Computed values

We ran r²SCAN+rVV10 on Zn2ZrS4 (Cm, No. 8) and found that its calculated band gap is 1.0 eV.